r²SCAN gives Fe (iron) (space group Fd-3m, cubic) a lightness (L*) of 81, an a* (CIELAB colour) of 4, a CIELAB b* (+ yellow, − blue) of 11 and a chroma C* of 12.